DFT results

compound & symmetry & case & theory & result \\
\hline
Au3Cd7 & C2/m & no spin & r2SCAN & volume 19.9 Å³ per atom \\
Ag$_2$InAlO$_4$ & P$\bar{3}$m1, No. 164 & - & an optimally tuned hybrid (PBE-based) & tuned share of exact exchange at short range 34.3 %; spread of the Wannier function that it's tuned on 0.90 Å² \\
kesterite Cu$_2$BeSnSe$_4$ & - & temperature: 300, grain: 20, mass of: Sn, mass: 64.0 & Boltzmann equation in r²SCAN+rVV10, with Sn's mass set to 64 & mean lattice thermal conductivity at 300 K by the Boltzmann equation in r2SCAN, with one element's mass changed 6.39 W/(m K); lattice thermal conductivity in its best direction at 300 K by the Boltzmann equation in r2SCAN, with one element's mass changed 6.41 W/(m K); lattice thermal conductivity in its worst direction at 300 K by the Boltzmann equation in r2SCAN, with one element's mass changed 6.35 W/(m K); ratio of the best direction's lattice thermal conductivity to the worst's at 300 K by the Boltzmann equation in r2SCAN, with one element's mass changed 1.01; mean lattice thermal conductivity with one isotope of each element at 300 K by the Boltzmann equation in r2SCAN, with one element's mass changed 6.48 W/(m K); mean width of the phonons, as a share of their frequency, at 300 K by the Boltzmann equation in r2SCAN, with one element's mass changed 1.67 % \\
Ta$_2$V$_2$C$_3$ & C2/m, No. 12 & - & r2SCAN & net moment 0.00 μB per atom \\
chalcopyrite BeSiP$_2$ & - & - & r²SCAN+rVV10 & bulk modulus 101 GPa \\
SiPN$_3$ & P2$_1$, No. 4 & - & r²SCAN, without spin-orbit coupling, over all directions & mean electron mass 0.66 electron masses \\
NaMg9Ag2 & I41/amd & - & r2SCAN & energy of formation -0.02 eV per atom \\
CaCu$_4$In & F$\bar{4}$3m, No. 216 & - & r2SCAN & energy of formation -0.18 eV per atom \\
Li$_4$Sm$_3$Ge$_4$ & Immm, No. 71 & - & r2SCAN & plasma energy in r2SCAN 2.77 eV; resistivity at 300 K of a square wire 8 nm wide in r2SCAN 43.9 μΩ cm; phonon-limited resistivity at 77 K by Ziman's formula in r2SCAN 6.61 μΩ cm; Drude lifetime of the electrons at 300 K in r2SCAN 16.0 fs; rise of the phonon-limited resistivity with temperature at 300 K in r2SCAN 0.366 % per K; ratio of the highest to the lowest resistivity by direction 2.25 \\
ZnGa$_2$GeN$_4$ & I$\bar{4}$2m, No. 121 & - & HSE06 & energy of formation -0.40 eV per atom \\
Rb$_2$Au$_3$Pb & Pmma, No. 51 & - & r2SCAN & energy of formation -0.35 eV per atom \\
YHf2N3 & P-3m1 & - & r2SCAN & energy of formation -1.94 eV per atom \\